Q: What does r²SCAN+rVV10 give for F₂OSb₄Sr₈ (I4/mmm, No. 139)?
A: The splitting of the top two valence bands is 0.00 eV.

Q: What does r²SCAN+rVV10 give for Br₈In₂Sn₃ (C2/m, No. 12)?
A: The splitting of the top two valence bands is 0.51 eV.

Q: What does r2SCAN give for CCsN₇ (P2₁2₁2₁, No. 19)?
A: The splitting of the top two valence bands is 0.00 eV.

Task: estimate the r2SCAN result for Ba₃O₂₄Sr₅Ti₈ (P4/mmm, No. 123).
Answer: splitting of the top two valence bands 0.00 eV

Q: What does r2SCAN give for CaF₆Ti (C2/m, No. 12)?
A: The splitting of the top two valence bands is 0.00 eV.

Q: What does r2SCAN give for CsTm2Cu3Se5 (Cmcm)?
A: The splitting of the top two valence bands is 0.02 eV.

Q: What does r2SCAN give for Rb2MoO4 (C2/m)?
A: The splitting of the top two valence bands is 0.06 eV.

Q: What does r2SCAN give for AgCs₂H₆Rh (P-3m1, No. 164)?
A: The splitting of the top two valence bands is 0.01 eV.

Q: What does r2SCAN give for MgO₂Rb₂ (Ibam, No. 72)?
A: The splitting of the top two valence bands is 0.30 eV.

Task: estimate the r²SCAN+rVV10 result for Cl₂GeTbTm (P3m1, No. 156).
Answer: splitting of the top two valence bands 0.00 eV

Task: estimate the r2SCAN result for As₄CdSi₂Zn (I-4, No. 82).
Answer: splitting of the top two valence bands 0.05 eV

Task: estimate the r2SCAN result for AgGa2O2(PO4) (C2/c).
Answer: splitting of the top two valence bands 0.01 eV

Q: What does r2SCAN give for ClF₂GeK (P2₁/m, No. 11)?
A: The splitting of the top two valence bands is 0.16 eV.

Task: estimate the r²SCAN+rVV10 result for Au₃KTe₂ (P-3m1, No. 164).
Answer: splitting of the top two valence bands 0.00 eV

Task: estimate the r²SCAN+rVV10 result for Cl₆Fr₂KTm (Fm-3m, No. 225).
Answer: splitting of the top two valence bands 0.00 eV

Task: estimate the r²SCAN+rVV10 result for C₁₀H₁₀O₄ (P-1, No. 2).
Answer: splitting of the top two valence bands 0.24 eV

Q: What does r2SCAN give for F₆Fr₂LaRb (Fm-3m, No. 225)?
A: The splitting of the top two valence bands is 0.00 eV.

Q: What does r2SCAN give for Ba₃O₁₂SrW₂Zn₂ (R3m, No. 160)?
A: The splitting of the top two valence bands is 0.00 eV.

Q: What does r2SCAN give for AgPtF5 (C2/c)?
A: The splitting of the top two valence bands is 0.00 eV.

Task: estimate the r²SCAN+rVV10 result for BiBr₆HgK (P312, No. 149).
Answer: splitting of the top two valence bands 0.01 eV

Q: What does r²SCAN+rVV10 give for Cl₆TaTe₂ (P-1, No. 2)?
A: The splitting of the top two valence bands is 0.11 eV.

Q: What does r²SCAN+rVV10 give for C₁₄H₁₄O₃ (P2₁, No. 4)?
A: The splitting of the top two valence bands is 0.00 eV.

Task: estimate the r²SCAN+rVV10 result for AsCaK (P4/nmm, No. 129).
Answer: splitting of the top two valence bands 0.00 eV

Q: What does r2SCAN give for As₃YZn₃ (Ama2, No. 40)?
A: The splitting of the top two valence bands is 0.00 eV.

Q: What does r²SCAN+rVV10 give for SSeW (P-3m1, No. 164)?
A: The splitting of the top two valence bands is 0.54 eV.

Task: estimate the r²SCAN+rVV10 result for CsKTe₅ (Cm, No. 8).
Answer: splitting of the top two valence bands 0.83 eV

Q: What does r²SCAN+rVV10 give for C₁₆H₂₂N₈O (C2, No. 5)?
A: The splitting of the top two valence bands is 0.03 eV.

Q: What does r²SCAN+rVV10 give for C₁₄H₁₁ClN₄O₂S (P-1, No. 2)?
A: The splitting of the top two valence bands is 0.00 eV.

Task: estimate the r2SCAN result for Na2Ti(PO4)2 (P-3).
Answer: splitting of the top two valence bands 0.00 eV

Q: What does r2SCAN give for α-B₃O₆Tb?
A: The splitting of the top two valence bands is 0.10 eV.

Task: estimate the r2SCAN result for AlLaO₃ (P-1, No. 2).
Answer: splitting of the top two valence bands 0.00 eV

Q: What does r²SCAN+rVV10 give for Cs₄Se₁₃Tc₆ (C2/c, No. 15)?
A: The splitting of the top two valence bands is 0.07 eV.